Simulation summary

WC gives IrPtAgAl (space group P4mm, tetragonal) a density of states within about 0.2 eV of the Fermi level of 0.668 states/eV per atom and a mean Fermi velocity of 4.640 10⁵ m/s. DFT-PBE gives VHfCN (space group P4/mmm) (+2% biaxial strain in the (001) plane) a computed band gap of 0.00 eV.